DFT results

According to PBEsol, titanium(IV) oxide (TiO2) in P42/mnm, no. 136 (rutile-type structure, in shear on (110) along [001], other stresses relaxed) (remark: not checked against measurements; in r2SCAN an instability sets in before the peak) has an engineering shear strain γm corresponding to the stress maximum of 24.5 %.
At the ωB97X-D3(BJ) level, gaseous NiCl2(tmeda) (name: dichloro(tetramethylethylenediamine)nickel) shows a distance between the central Ni atom and a coordinating Cl atom of 2.214 Å, a distance between the central Ni atom and a coordinating N atom of 2.088 Å, a Cl–Ni–Cl valence angle of 141 deg, an angle Cl-Ni-N of 104 deg and a N–Ni–N valence angle of 88 deg.